Calculated properties

Compound; System; Method; Remark; Shortest bond from adsorbate Cl to surface Si [Å]
Cl* on O-precovered, Si-terminated tetragonal WSi2(112) (2.4 O/nm²); in-plane cell area 1.24 nm²; rev-vdW-DF2; "the surface itself rearranges; the layer has a lower arrangement that the search missed"; 2.10